First-principles data

Calculations on cubic V2Ir [Fd-3m, cubic] with MACE-MPA-0 (machine-learned potential) yield a volume of 13.4 Å³ per atom.

Calculations on Cs2KVBr6 [Fm-3m] with r2SCAN yield a volume of 36.1 Å³ per atom.